Simulation summary

hybrid DFT (HSE06) run on zinc blende GeSi [F4̄3m], substitutional Cd on the Si site finished: distance from the Cd atom to its nearest neighbour, Ge (charge +1) = 2.52 Å, displacement of the Cd atom from the lattice site (charge +1) = 0.03 Å, distance from the Cd atom to its nearest neighbour, Ge (charge 0) = 2.49 Å, displacement of the Cd atom from the lattice site (charge 0) = 0.01 Å, distance from the Cd atom to its nearest neighbour, Ge (charge -1) = 2.49 Å, displacement of the Cd atom from the lattice site (charge -1) = 0.01 Å